(001) Zn₈Pt₂Mn surface [Immm, no. 71], 10.5 Å thick film; PBEsol (remark: not the ground state); total magnetic moment per atom: 0.23 μ_B/atom
(100) Cu₄Ni₃ surface [C2/m, no. 12], 4.1 Å thick film; BEEF-vdW; total magnetic moment per atom: 0.14 μ_B/atom
(100) EuFCl surface [P4/nmm, no. 129], 4.0 Å thick film; r2SCAN; total magnetic moment per atom: 2.33 μ_B/atom
Pt₇MnGe₂ [I4/mmm, no. 139]; PBEsol; total magnetic moment per atom: 0.42 μ_B/atom
Ti6NiAs2, (10-10) film, about 12 Å thick (on the ordered crystal's own axes); PBEsol; total magnetic moment per atom: 0.16 μ_B/atom
Hf6MnAs2 [P-62m]; r2SCAN; total magnetic moment per atom: 0.22 μ_B/atom
Al₈RuOs₂Fe [Pm, no. 6]; PBEsol+SOC; total magnetic moment per atom: 0.07 μ_B/atom
Ni₅Fe [Cmmm, no. 65]; HSEsol; total magnetic moment per atom: 1.21 μ_B/atom
(101) CuRh₅Fe₄ surface [P4/mmm, no. 123], 11.7 Å thick film; HISS; total magnetic moment per atom: 1.92 μ_B/atom
dicalcium manganate, (010) slab, ≈14-Å-thick layer, indices in the ordered crystal's lattice basis; HSE06; total magnetic moment per atom: 0.43 μ_B/atom
(110) AlCo₃ surface [Fm-3m, no. 225], 4.0 Å thick film; r2SCAN; total magnetic moment per atom: 1.18 μ_B/atom
(110) Al₅NiFe₄ surface [P4/mmm, no. 123], 8.1 Å thick film; HSE06; total magnetic moment per atom: 1.00 μ_B/atom
(100) FeIrCaGe₂ surface [I-4m2, no. 119], 4.1 Å thick film; SOGGA; total magnetic moment per atom: 0.49 μ_B/atom
AgCuCr₂SbS₆ [C2, no. 5]; PBEsol; total magnetic moment per atom: 0.45 μ_B/atom
(110) AuURbSe₃ surface [Cmcm, no. 63], 7.9 Å thick film; PBEsol; total magnetic moment per atom: 0.33 μ_B/atom
CrInCs₂I₃Cl₃ [Fmm2, no. 42]; TPSS; total magnetic moment per atom: 0.30 μ_B/atom
(100) Ni₂PtFe₃ surface [Pmma, no. 51], 5.5 Å thick film; r2SCAN; total magnetic moment per atom: 1.86 μ_B/atom
(10-10) Fe₄NbTi surface [P-3m1, no. 164], 8.1 Å thick film; r2SCAN (remark: doubtful); total magnetic moment per atom: 1.20 μ_B/atom
(110) Zn₃CoTi₄ surface [P4/mmm, no. 123], 8.5 Å thick film; r2SCAN; total magnetic moment per atom: 0.39 μ_B/atom
(11-20) ilmenite nickel titanium oxide surface, 5.0 Å thick film; LDA+U (remark: not the ground state); total magnetic moment per atom: 0.40 μ_B/atom
FeTaAs [P-62m, no. 189]; HSE06 (remark: doubtful: the cell isn't fully relaxed); total magnetic moment per atom: 0.89 μ_B/atom
L12 GaFe₃ [Pm-3m, no. 221]; r2SCAN; total magnetic moment per atom: 1.81 μ_B/atom
CrV₂S₆ [C2/m, no. 12], free-standing 2D crystal, 2L; GAM (remark: doubtful: the cells may differ in a second way, such as a distortion that only some of them made, so their differences needn't come from the stated change); total magnetic moment per atom: 0.45 μ_B/atom
(001) InCo₄O₈ surface [F-43m, no. 216], 8.1 Å thick film; LDA+U; total magnetic moment per atom: 0.23 μ_B/atom
WFeO₄Cl [P4/nmm, no. 129]; HSE06 (remark: not the ground state); total magnetic moment per atom: 0.71 μ_B/atom
(100) NbVO₄ surface [Cmm2, no. 35], 6.6 Å thick film; r2SCAN+SOC; total magnetic moment per atom: 0.33 μ_B/atom
Bi₂AuSr, (100) slab, thickness t ≈ 7 Å (ordered-cell indices), Eu substitution at the outermost Sr sites; r2SCAN; total magnetic moment per atom: 1.16 μ_B/atom
(001) iron(III) vanadate-IV surface, 7.1 Å thick film; HISS (remark: not the ground state); total magnetic moment per atom: 0.83 μ_B/atom
LiCr2IO6 [R3]; HSE06; total magnetic moment per atom: 0.60 μ_B/atom
Tl₄Pd₈Pt₃Ni [I4/mmm, no. 139]; PBEsol; total magnetic moment per atom: 0.03 μ_B/atom
FeCoNi2 [P-3m1]; r2SCAN+rVV10; total magnetic moment per atom: 1.52 μ_B/atom
Ti3Ir2CoGa2Al [Amm2]; PBEsol; total magnetic moment per atom: 0.02 μ_B/atom